Simulation summary

* a-InGaZnO₄ model prepared by cooling at 270 K/ps, Ga atom (bonded to 4 O; 3.08 Å from the defect) at interstitial H (charge +1; as a hydroxyl; nearest metals Zn at 2.3 Å, In at 2.5 Å, Zn at 2.8 Å, In at 2.9 Å and Zn at 3.1 Å): DFT (r2SCAN) (remark: such values missed their lab check; a learned potential made the glass) gallium-71 quadrupolar coupling C_Q 13.8 MHz, quadrupole asymmetry parameter η 0.23
* amorphous Ga2O3, Ga atom (bonded to 5 O; to 4 O without the defect; 3.97 Å from the defect) at an O vacancy (charge 0; the missing O was bonded to 3 Ga; nearest metals Ga at 1.4 Å, Ga at 1.5 Å, Ga at 2.3 Å, Ga at 3.2 Å and Ga at 3.6 Å): HSE06 on r2SCAN geometries (remark: such values missed their lab check; a learned potential made the glass) gallium-71 quadrupolar coupling C_Q -21.1 MHz